Computed values

DFT-LDA gives rhombohedral sodium scandium bismuth oxide (NaScBi₂O₆) (R3) an average electron effective mass of 0.50 m_e.

PBEsol+SOC predicts that hexagonal magnesium cobalt manganese oxide (MgCoMn₃O₈) (P6₃mc) (remark: not the ground state; doubtful: the gap is so narrow that the bands may be inverted) has an average electron effective mass of 3.15 m_e.